YBiTe3 (R3m) | vdW-DF-cx | magnetic moment: 0.00 μB per atom
InAsTe3 (Cmc2_1) | rev-vdW-DF2 | magnetic moment: 0.00 μB per atom
Be2Sn2As3P (C2) | r2SCANh | magnetic moment: 0.00 μB per atom
spinel cadmium dichromium tetraoxide | r2SCAN+U | magnetic moment: 0.86 μB per atom
Sr8As5Cl (I-4) | r2SCAN+rVV10 | magnetic moment: 0.00 μB per atom
Cd2SeS (P-4m2) | DFT-PBEsol | magnetic moment: 0.00 μB per atom
MgFeSn4 (I4/mcm) | DFT-r2SCAN | magnetic moment: 0.00 μB per atom
KCaAsTe3 (P2_1/c) | r2SCAN+rVV10 | magnetic moment: 0.00 μB per atom
MgPa3O8 (Pm-3m) | DFT-HSE06 (remark: the magnetic order is undecided) | magnetic moment: 0.00 μB per atom
CoGa4 (R-3m) | r2SCAN+rVV10 | magnetic moment: 0.00 μB per atom
Ag6MgS4 (P4_2/nmc) | r2SCAN+rVV10 | magnetic moment: 0.00 μB per atom
Ba16TaP7O24N8 (Cm) | r2SCANh | magnetic moment: 0.00 μB per atom
Lu2Ni2Zn (Immm) | DFT-r2SCAN | magnetic moment: 0.00 μB per atom
SiAs4Te7 (P-3m1) | r2SCAN+D4 | magnetic moment: 0.00 μB per atom
CaCe2P3 (P-3m1) | DFT-r2SCAN (remark: the magnetic order is undecided) | magnetic moment: 0.17 μB per atom
V5GaC2 (Immm) | DFT-r2SCAN | magnetic moment: 0.00 μB per atom
Ba8Sr8Ca8Mo7TeO48 (F-43m) | DFT-r2SCAN | magnetic moment: 0.00 μB per atom
Zn2Ni11O13 (Immm) | r2SCAN+U | magnetic moment: 0.00 μB per atom
Sc2CO (R-3m) | r2SCAN+rVV10 | magnetic moment: 0.00 μB per atom
Hg5Se (C2/m) | r2SCAN+rVV10 | magnetic moment: 0.00 μB per atom
Ru2Ir (I4/mmm) | DFT-r2SCAN | magnetic moment: 0.00 μB per atom
rock-salt strontium monotelluride | r2SCAN+rVV10 | magnetic moment: 0.00 μB per atom
AgCd2InSe4 (I-42m) | r2SCAN+rVV10 | magnetic moment: 0.00 μB per atom
stannite-type Cu2ZnSiTe4 | HSEsol | magnetic moment: 0.00 μB per atom
Sc4NiAl (F-43m) | DFT-r2SCAN | magnetic moment: 0.12 μB per atom
LiNi4As2 (P4_2/mnm) | DFT-r2SCAN | magnetic moment: 0.00 μB per atom
CaMn2Ge2 (I4/mmm) | DFT-r2SCAN | magnetic moment: 0.00 μB per atom
orthorhombic gadolinium orthoaluminate | DFT-r2SCAN | magnetic moment: 0.00 μB per atom
Li2VO3 (C2/m) | DFT-r2SCAN | magnetic moment: 0.00 μB per atom
Sr4Ca11VO16 (I4/mmm) | DFT-r2SCAN (remark: the magnetic order is undecided) | magnetic moment: 0.09 μB per atom
NbNiAs (Pnma) | r2SCAN+rVV10 | magnetic moment: 0.00 μB per atom
Zr5Ge2As2 (Cmce) | DFT-r2SCAN | magnetic moment: 0.00 μB per atom